Computed values

compound & space group & functional & result \\
\hline
HNbO6W & P1, no. 1 & r2SCAN+rVV10 & net moment 0.00 μB per atom \\
Br5LiPb2 & C2/c, no. 15 & G0W0 with the Bethe-Salpeter equation (from r2SCAN) & energy of the lowest direct exciton by G0W0 and the Bethe-Salpeter equation 4.36 eV; theoretical binding energy of the exciton that the optical gap counts 0.31 eV \\